HISS+SOC run on wurtzite-stannite Cu₂ZnSnS₄ finished: calculated HOMO-LUMO gap = 1.722 eV
GGA-PBEsol run on zinc-blende HgSe (space group F-43m), Cu substituting for Hg, 1 in 16 finished: calculated HOMO-LUMO gap = 0.000 eV
rev-vdW-DF2 run on SnGeTe2 (space group Cm) finished: calculated HOMO-LUMO gap = 0.195 eV
GGA-PBEsol run on Ti₃Al (space group P6₃/mmc), rhenium-on-titanium substitution (ReTi), 1 out of 18 finished: calculated HOMO-LUMO gap = 0.000 eV
DFT-LDA run on HgZn₂S₂Te (space group P3m1), arsenic-on-sulfur substitution (AsS) (next to 1 Hg and 3 Zn), 1 out of 8 finished: calculated HOMO-LUMO gap = 0.000 eV
evGW0@r2SCAN run on Bi2SiO5 (space group Cmc21), Sb substituting for Si, 1 in 4 finished: calculated HOMO-LUMO gap = 1.774 eV
r²SCAN run on SrLaAgS₂Te (space group Cmcm), bismuth-on-tellurium substitution (BiTe), x_Bi = 25% finished: calculated HOMO-LUMO gap = 0.000 eV
HSE run on tetragonal PbTiO3 (space group P4mm), Si substituting for Pb, 1 in 8 finished: calculated HOMO-LUMO gap = 1.668 eV